Simulation summary

entrance-channel complex of the gas-phase SnHCl + AlH$_3$ → SnH$_2$ + AlH$_2$Cl exchange reaction, multiplicity = 1 | PW6B95-D3(BJ)//ωB97X-D3(BJ) (remark: not checked against measurements) | H(298 K) − ΣH(free reactants, 298 K) -138.1 kJ mol⁻¹
pristine TiN (100) facet, N atom (in C6H18N3Zr; bonded to 2 C and Zr, and to Ti of the surface; one of 2 alike) of the adsorbed product of the step Zr(NMe2)4 → Zr(NMe2)3* + NMe2*, coverage = 0.86/nm2 | r2SCAN ΔSCF on r2SCAN+rVV10 geometries (remark: not checked against measurements; the program warned about the relaxation's electronic state; the product may have lower forms) | initial-state part of the N 1s shift (relative to N bonded to 2 C and Zr in gaseous Zr(NMe2)4, after adding the adsorbate-free surface's work function) 0.93 eV
amorphous Ga-Zn oxide (Ga:Zn = 2:1), O atom (bonded to 2 Ga and 1 Zn; 2.45 Å from the defect) at interstitial H (charge -1; as H on metal; nearest metals Zn at 1.6 Å, Ga at 1.9 Å, Ga at 2.9 Å, Ga at 2.9 Å and Ga at 3.0 Å) | LAK on r2SCAN geometries (remark: such values missed their lab check; a learned potential made the glass; usually not the lowest form at this charge; the sign means little, as η is near 1) | C_Q (e²qQ/h) of ¹⁷O -4.13 MHz
AlAs (space group F-43m), Fe on Al's site at the Al core of the 90° Shockley partial, Burgers vector 1/6⟨112⟩, line along ⟨110⟩, glide plane (111), core structure: glide set, with the double-period reconstruction, one defect per 16.1 Å of line | r2SCAN (remark: this method missed its lab check in Si) | binding energy to the dislocation in charge state 0 (positive = attractive) 0.57 eV